Task: estimate the r²SCAN, for the best-conducting or the mean polarisation result for Heusler Au2ZrIn.
Answer: energy ħω_pl of the lowest plasma resonance (highest-conductivity or mean polarisation) 12.46 eV

Task: estimate the r²SCAN+rVV10, for the best-conducting or the mean polarisation result for AuGaSn (P2_13).
Answer: energy ħω_pl of the lowest plasma resonance (highest-conductivity or mean polarisation) 12.16 eV

Q: What does PBEsol, for the best-conducting or the mean polarisation give for LuCo2Si2 (I4/mmm) (wavelength: 633, thickness: 10) (remark: above a zero of ε1 at 1.89 eV that is too damped to count)?
A: The energy ħω_pl of the lowest plasma resonance (highest-conductivity or mean polarisation) is 17.39 eV.

Q: What does r²SCAN+rVV10, for the best-conducting or the mean polarisation give for Ca2PtCuP2 (P-6m2)?
A: The energy ħω_pl of the lowest plasma resonance (highest-conductivity or mean polarisation) is 1.01 eV.

Q: What does PBEsol, for the best-conducting or the mean polarisation give for Ca3Au5 (P-62m) (wavelength: 633, thickness: 10) (remark: above a zero of ε1 at 3.10 eV that is too damped to count)?
A: The energy ħω_pl of the lowest plasma resonance (highest-conductivity or mean polarisation) is 9.83 eV.

Task: estimate the r²SCAN+rVV10, for the best-conducting or the mean polarisation result for Lu6SbTe5 (P-3m1) (remark: above a zero of ε1 at 1.99 eV that is too damped to count).
Answer: energy ħω_pl of the lowest plasma resonance (highest-conductivity or mean polarisation) 17.19 eV

Task: estimate the r²SCAN, for the best-conducting or the mean polarisation result for NaNi2As2 (I4/mmm) (remark: above a zero of ε1 at 2.93 eV that is too damped to count).
Answer: energy ħω_pl of the lowest plasma resonance (highest-conductivity or mean polarisation) 18.35 eV

Task: estimate the r²SCAN+rVV10, for the best-conducting or the mean polarisation result for BaGe (Cmcm).
Answer: energy ħω_pl of the lowest plasma resonance (highest-conductivity or mean polarisation) 9.45 eV

Task: estimate the r²SCAN, for the best-conducting or the mean polarisation result for CaAlB4 (Cmmm) (remark: above a zero of ε1 at 2.27 eV that is too damped to count).
Answer: energy ħω_pl of the lowest plasma resonance (highest-conductivity or mean polarisation) 18.70 eV

Q: What does PBEsol, for the best-conducting or the mean polarisation give for BaPbSn4 (P6/mmm) (wavelength: 800, thickness: 10)?
A: The energy ħω_pl of the lowest plasma resonance (highest-conductivity or mean polarisation) is 11.56 eV.

Q: What does r²SCAN, for the best-conducting or the mean polarisation give for RaIrSb (P2_13) (wavelength: 633, thickness: 10)?
A: The energy ħω_pl of the lowest plasma resonance (highest-conductivity or mean polarisation) is 11.81 eV.

Q: What does r²SCAN, for the best-conducting or the mean polarisation give for CaGe (Cmcm)?
A: The energy ħω_pl of the lowest plasma resonance (highest-conductivity or mean polarisation) is 13.17 eV.

Task: estimate the r²SCAN, for the best-conducting or the mean polarisation result for MgZnGa (Pnma) (remark: above a zero of ε1 at 1.75 eV that is too damped to count).
Answer: energy ħω_pl of the lowest plasma resonance (highest-conductivity or mean polarisation) 13.09 eV

Q: What does r²SCAN, for the best-conducting or the mean polarisation give for Pd3Se8 (R-3) (remark: above a zero of ε1 at 1.16 eV that is too damped to count)?
A: The energy ħω_pl of the lowest plasma resonance (highest-conductivity or mean polarisation) is 20.63 eV.

Task: estimate the r²SCAN, for the best-conducting or the mean polarisation result for Zr6PtSb2 (P-62m).
Answer: energy ħω_pl of the lowest plasma resonance (highest-conductivity or mean polarisation) 17.14 eV

Task: estimate the r²SCAN+rVV10, for the best-conducting or the mean polarisation result for Li2SrCd2 (I4/mmm).
Answer: energy ħω_pl of the lowest plasma resonance (highest-conductivity or mean polarisation) 7.13 eV